Q: What does r2SCAN give for an In atom (bonded to 5 O at 2.12 to 2.24 Å) in a-InGaZnO4 (low density, 4.75 g/cc) (quenched, defect-free, sample ID 7) (remark: such values missed their lab check, which had only other elements; a learned potential made the glass)?
A: The ¹¹⁵In NQCC (C_Q) is -147 MHz and the electric field gradient asymmetry parameter is 0.33.

Q: What does r2SCAN give for interstitial Ag in 4H-SiC (P63mc) (net spin 1 μB at charge 0 and 0 μB at charge -1, in a metastable form at charge -1) (remark: one charge is never the lowest (negative U); this method missed its lab check)?
A: The E(0/−) - E_VBM is 2.18 eV and the E_CBM - E(0/−) is 0.43 eV.

Q: What does rev-vdW-DF2//r2SCAN+rVV10 give for the etch step (*O)3SnF + H2O(g) → (*O)2SnF(OH)···*OH (H2O adding across the Sn-O back bond; Sn in place of the reacting Si atom) on α-cristobalite SiO2(101) at a single-silanol coverage of 4.9 groups/nm² (supercell cross-section 1.63 nm²) (remark: not checked against measurements)?
A: The pre-reaction adsorption energy (negative = favorable) is -0.86 eV, the energy change on forming the product from the separated reactants is -0.56 eV and the reaction energy at the most favourable site found (product relative to separated reactants) is -0.63 eV.

Q: What does r2SCAN+rVV10 give for polar orthorhombic (Pca21) Hf0.5Zr0.5O2 with Ca on 6.25% of the cation sites and Nb on 12.5% of the cation sites (fully relaxed, one Hf13Zr13Nb4Ca2O64 SQS, uniform switching through the tetragonal P4_2/nmc structure) (remark: this method missed its lab check; the tetragonal structure is no minimum here, so the path may pass by others; real films switch at far lower fields)?
A: The intrinsic E_c from the steepest slope of the path (forward) is 10.0 MV/cm and the intrinsic switching field from the maximum slope of the energy path, backward is 13.4 MV/cm.

Task: estimate the LAK result for cubic Pd3Ga7 (Im-3m) (cell and coordinates from the r²SCAN meta-GGA).
Answer: resistivity–mean free path product, constant-λ approximation 17.7 ×10⁻¹⁶ Ω m²

Task: estimate the transition-state theory on optB88-vdW//r2SCAN+rVV10 result for the reaction Ru(dmbd)(CO)3 → Ru(dmbd)(CO)2* + CO* (Ru(dmbd)(CO)3 = tricarbonyl(2,3-dimethylbutadiene)ruthenium) at a full inhibitor layer of ethanol (bound by EtOH → C2H5O* + ½ H2; 4.7 per nm²), less one molecule per cell, on clean Cu(111) (at a gas pressure of 10 Pa, in a 1.48 nm² simulation cell) (remark: not checked against measurements; an unconfirmed saddle; the inhibitors move aside, over an unknown barrier; the top may be a constrained point on the way into the layer; with estimated vibrations).
Answer: log10 of the first-order rate constant for reaction of the adsorbed species, in s⁻¹, at 250 °C 0.7

Task: estimate the PBEsol result for the (21-33) twin boundary in osmium with the hexagonal close-packed structure (remark: the same calculation in r2SCAN missed its lab check).
Answer: γ_GB 2.496 J/m²

Task: estimate the RPBE result for the Σ3 (111)[1-10] symmetric tilt CSL boundary in CsCl-type IrAl with Ir substituted by W (0.62 nm² per solute atom) (remark: not checked against measurements).
Answer: segregation energy at the most stable site, relative to a substitutional site in bulk IrAl (negative = favorable segregation) 0.26 eV

Q: What does PBEsol on r2SCAN geometries give for the recoil ejection of Cl from the surface of Si(100)-(2×1), with one H on each dimer atom, then modified (added HCl: 3.4 per nm²) (kick along the outward normal to the Cl atom, which has 1 Cl-Si bond to the surface and is outermost, 1.18 nm² cell at 0 K) (remark: the same calculation in r2SCAN missed its lab check on differences between elements' cohesive energies)?
A: The E_removal (neutral Cl to infinite separation, unrelaxed) is 4.71 eV.

Task: estimate the r2SCAN ΔSCF on HSE06 geometries result for a Ga atom (bonded to 4 O at 1.83 to 1.85 Å; 5.9 Å into the amorphous InGaZnO4 from the interface) in a stack of all-amorphous HfO2-on-InGaZnO4 stack (remark: atoms' shifts narrowly missed their lab check; one small model of the interface).
Answer: Ga 2p BE shift (reference: mean peak position inside the amorphous InGaZnO4 film) -0.14 eV

Task: estimate the B2GP-PLYP-D3(BJ)//ωB97X-D3(BJ) result for gaseous Ni(EtCp)2 (name: bis(ethylcyclopentadienyl)nickel) (remark: spin-contaminated).
Answer: ionisation energy (vertical) 6.62 eV

Task: estimate the rev-vdW-DF2 result for In_Sn in free-standing monolayer 1T-SnSe2 (remark: a carrier spreads over the cell; a lower bound, as the guest's own compounds aren't counted; not checked against measurements).
Answer: E^f[D^0] at the Sn-rich limit, with solid In as the In reservoir 0.47 eV and E^f[D^0] at the Se-rich limit, with solid In as the In reservoir -0.34 eV